Simulation summary

* NbW2HfC4 (Pmm2, No. 25): MACE-MPA-0 (machine-learned potential) G_VRH 120.3 GPa, Hill Young's modulus EH 322.3 GPa, Poisson's ratio νH in the Hill approximation 0.339, speed of sound (longitudinal, polycrystalline) 6.220 km s⁻¹, transverse sound velocity vt of the polycrystalline aggregate 3.070 km s⁻¹, θD from elastic constants 459.0 K
* AlYSe3 (R32, No. 155), under biaxial strain of -3% in the (0001) plane: MACE-MPA-0 (machine-learned potential) E_strained − E_unstrained 15.38 meV atom⁻¹, average in-plane normal stress (+ tensile, − compressive) -3.439 GPa